Computed values

## a-InGaZnO4 (cooling rate 270 K/ps), O atom (bonded to 3 In; 3.78 Å from the defect) at an O vacancy (charge +2; the missing O was bonded to 2 In and 1 Ga; nearest metals In at 2.6 Å, In at 2.6 Å, Zn at 2.8 Å, In at 2.9 Å and Ga at 3.1 Å)
HSE06 on r²SCAN geometries results
remark: such values missed their lab check; a learned potential made the glass
¹⁷O QCC (C_Q): 4.71 MHz